PBEsol on HSE06 geometries run on Si₃N₄-on-GaN heterostructure with (1-100) substrate orientation, model's 2 Ga atoms bonded to three N and one H in the GaN in a stack (remark: atoms' shifts narrowly missed their lab check; one small model of the interface) finished: mean initial-state Ga 2p BE shift vs. the mean line inside the GaN = 0.03 eV, lowest initial-state Ga 2p BE shift with respect to the average line position in the GaN interior = -0.18 eV, top of the range of initial-state Ga 2p core-level shifts referenced to the average line inside the GaN = 0.23 eV
PBEsol on HSE06 geometries run on Al₂O₃ on the cation-terminated In₀.₅Ga₀.₅As(001) surface, model's 2 Ga atoms bonded to two As, one H and one O in the In0.5Ga0.5As in a stack (remark: atoms' shifts narrowly missed their lab check; one small model of the interface; the alloy is an ordered stand-in) finished: mean initial-state Ga 2p BE shift vs. the mean line inside the In₀.₅Ga₀.₅As = -0.66 eV, lowest initial-state Ga 2p BE shift with respect to the average line position in the In₀.₅Ga₀.₅As interior = -0.87 eV, top of the range of initial-state Ga 2p core-level shifts referenced to the average line inside the In₀.₅Ga₀.₅As = -0.46 eV